Computed values

V$_\text{In}$ (q = 0) in cubic In$_{2}$Y$_{6}$O (Fm$\bar{3}$m) (36-atom supercell, referenced to the pure elements) was studied in BEEF-vdW (remark: doubtful: it includes the strain energy of another functional's geometry), where its E$_{f}$ equals 3.71 eV.

Within SCAN+rVV10, V$_\text{Au}$ (q = 0) in rhombohedral AuCa$_{2}$O$_{2}$Br (R$\bar{3}$m) (24-atom supercell, referenced to the pure elements) (remark: doubtful: it includes the strain energy of another functional's geometry) is found to have an E$_{f}$ of 2.45 eV.

A neutral Co vacancy (next to 5 Co, 4 Mn and 3 Ni) in Mn2Fe3Co4Ni3 (Cm) (36-atom cell, from the pure elements) was studied in r2SCAN meta-GGA (remark: doubtful: it includes the strain energy of another functional's geometry), where its E$_{f}$ equals 1.15 eV.

Within HSE06+D3(BJ), V$_\text{Bi}$ (q = 0) in triclinic InBiTe$_{3}$ (P$\bar{1}$) (30-atom supercell, referenced to the pure elements) (remark: doubtful: it includes the strain energy of another functional's geometry) is found to have an E$_{f}$ of 1.71 eV.

Within BLYP+D3, V$_\text{Si}$ (q = 0) (site 1 of 2) in tetragonal ZnCaSi$_{2}$N$_{4}$ (I$\bar{4}$) (40-atom supercell, referenced to the pure elements) (remark: doubtful: it includes the strain energy of another functional's geometry) is found to have an E$_{f}$ of 9.29 eV.

Within r2SCAN meta-GGA, V$_\text{Cu}$ (q = 0) (next to 10 Au and 2 Cu) in orthorhombic Cu$_{3}$Au$_{5}$ (Cmmm) (in the gold-rich limit, using a cell of 32 atoms) is found to have an E$_{f}$ of 0.30 eV.

Within OFR2, a neutral Se vacancy in Sc4SeS3 (Pm-3m) (32-atom cell, from the pure elements) (remark: doubtful: it includes the strain energy of another functional's geometry) is found to have an E$_{f}$ of 3.40 eV.

V$_\text{Co}$ (q = 0) (next to 6 Co and 6 Pd) in hexagonal PdCo$_{2}$ (P$\bar{6}$2m) (in the palladium-rich limit, using a cell of 36 atoms) was studied in DFT (PBEsol), where its E$_{f}$ equals 1.97 eV.

Within PET-OMat-S (machine-learned potential), a neutral Cu-on-Al antisite (next to 7 Al, 3 Cu and 2 Mo) in TaMoCuAl8 (Cm) (33-atom cell, from the pure elements) is found to have an E$_{f}$ of 0.25 eV.

V$_\text{Te}$ (q = 0) (next to 1 Cd and 3 Zn) in tetragonal Zn$_{4}$CdTe$_{5}$ (I$\bar{4}$) (30-atom supercell, referenced to the pure elements) was studied in r2SCAN meta-GGA, where its E$_{f}$ equals 3.07 eV.

Si$_\text{Zn}$ (q = 0) in tetragonal Al$_{2}$ZnLaSi (I4mm) (25-atom supercell, referenced to the pure elements) was studied in WC (remark: doubtful: it includes the strain energy of another functional's geometry), where its E$_{f}$ equals 0.11 eV.

Within r2SCAN meta-GGA, V$_\text{Ge}$ (q = 0) (site 1 of 2) in tetragonal La$_{8}$Ge$_{5}$As (I$\bar{4}$) (28-atom supercell, referenced to the pure elements) is found to have an E$_{f}$ of 2.99 eV.

V$_\text{Si}$ (q = 0) in tetragonal RhSrGe$_{2}$Si (I4mm) (45-atom supercell, referenced to the pure elements) was studied in HSE06 hybrid DFT (remark: doubtful: it includes the strain energy of another functional's geometry), where its E$_{f}$ equals 1.33 eV.

Within r²SCAN+rVV10, V$_\text{O}$ (q = 0) in double perovskite IrLuBa$_{2}$O$_{6}$ (30-atom supercell, referenced to the pure elements) (remark: doubtful: it includes the strain energy of another functional's geometry) is found to have an E$_{f}$ of 4.23 eV.

Nb$_\text{Mo}$ (q = 0) in tetragonal MoV$_{2}$Nb (P4/mmm) (32-atom supercell, referenced to the pure elements) was studied in DFT (PBEsol), where its E$_{f}$ equals 0.43 eV.

V$_\text{Ag}$ (q = 0) in triclinic ZnAg$_{2}$BaF$_{8}$ (P$\bar{1}$) (36-atom supercell, referenced to the pure elements) was studied in PET-MAD-S 1.6 (machine-learned potential), where its E$_{f}$ equals 1.96 eV.